DFT results

| Compound | Space group | System | Method | Remark | Result |
|---|---|---|---|---|---|
| K2CdSiSe4 | No. 82 | - | DFT-PBE | - | formation energy -0.9 eV per atom |
| MgTaO3 | Pm-3m | - | SevenNet-0 (machine-learned potential) | - | lowest optical phonon at the zone centre (negative if imaginary) -213.3 cm⁻¹ |
| In2SeS | No. 187 | +2% (0001) biaxial strain | r2SCAN+D3(BJ) | - | electron effective mass 0.12 electron masses |
| HfTiO4 | I-4m2 | -1.6% biaxial strain in the (001) plane | DFT-PBE | without LO-TO splitting | highest zone-center phonon 696 cm⁻¹ |